Simulation summary

| crystal | space group | case | method | result | measured |
|---|---|---|---|---|---|
| indium thallium selenide (InTlSe<sub>2</sub>) | I4/mcm, no. 140 | fixed InScSe<sub>2</sub> cell | DFT-LDA | N(E) within ~0.2 eV of E<sub>F</sub> 0.251 states/eV per atom | - |
| epsilon-FeSi-type NiSi | - | +3.6% [111] uniaxial strain | r²SCAN | N(E) within ~0.2 eV of E<sub>F</sub> 0.333 states/eV per atom | - |
| molybdenum cobalt sulfide (Mo<sub>2</sub>CoS<sub>4</sub>) | C2/m, no. 12 | (001) plane strained biaxially by +1.5% | WC | N(E) within ~0.2 eV of E<sub>F</sub> 0.534 states/eV per atom | - |
| Co-Pt-Cu compound CoPt<sub>3</sub>Cu<sub>2</sub> | P3m1, no. 156 | (11-20) plane strained biaxially by -1.5% | GGA-PBEsol | N(E) within ~0.2 eV of E<sub>F</sub> 0.740 states/eV per atom; spin polarisation near the Fermi level -39.68 %; maximum local spin moment 1.813 Bohr magnetons; total energy per atom referenced to zero strain 8.089 meV/atom; mean in-plane stress σ<sub>∥</sub> (positive = tensile) -6.322 GPa | - |
| D03 Fe<sub>3</sub>Ga | - | - | GGA-PBE | N(E) within ~0.2 eV of E<sub>F</sub> 1.072 states/eV per atom; average v<sub>F</sub> 2.575 10⁵ m/s; spin polarisation near the Fermi level -56.57 %; maximum local spin moment 2.457 Bohr magnetons | ordered moment 1.5 μB (for Fe, 298 K, site A) |
| NiAg2Al3 | P4/mmm | -0.75% biaxial strain in the (001) plane | RPBE | N(E) within ~0.2 eV of E<sub>F</sub> 0.297 states/eV per atom | - |
| scandium tantalum carbide (ScTaC<sub>2</sub>) | R-3m, no. 166 | (0001) plane strained biaxially by +0.8% | r²SCAN | N(E) within ~0.2 eV of E<sub>F</sub> 0.127 states/eV per atom; total energy per atom referenced to zero strain 2.677 meV/atom; mean in-plane stress σ<sub>∥</sub> (positive = tensile) 4.428 GPa | - |
| niobium phosphide (NbP) | P-6m2, no. 187 | fixed MoP cell | revPBE | N(E) within ~0.2 eV of E<sub>F</sub> 0.290 states/eV per atom; average v<sub>F</sub> 3.676 10⁵ m/s | - |
| Y-Sc compound YSc | P-6m2, no. 187 | (0001) plane strained biaxially by +2.4% | PBEsol+SOC | N(E) within ~0.2 eV of E<sub>F</sub> 1.918 states/eV per atom; average v<sub>F</sub> 2.503 10⁵ m/s | - |
| Cu-Al compound CuAl<sub>4</sub> | Ccce, no. 68 | - | RPBE | N(E) within ~0.2 eV of E<sub>F</sub> 0.328 states/eV per atom | - |
| Ge<sub>2</sub>Mn<sub>2</sub>O<sub>5</sub> | P-3m1, no. 164 | - | rev-vdW-DF2 | N(E) within ~0.2 eV of E<sub>F</sub> 0.464 states/eV per atom; spin polarisation near the Fermi level -68.14 %; maximum local spin moment 2.672 Bohr magnetons | - |
| manganese zinc telluride (Mn<sub>2</sub>ZnTe<sub>3</sub>) | P-3m1, no. 164 | -0.5% [0001] uniaxial strain | GGA-PBE | N(E) within ~0.2 eV of E<sub>F</sub> 0.450 states/eV per atom; spin polarisation near the Fermi level 10.41 %; maximum local spin moment 4.170 Bohr magnetons | - |